Computed values

crystal & system & theory & center–ligand internuclear distance R(Ta–S) [Å] & ∠S–Ta–S [°] \\
\hline
gaseous TaS2 & name: tantalum disulfide & ωB97X-D3(BJ) & 2.134 & 110 \\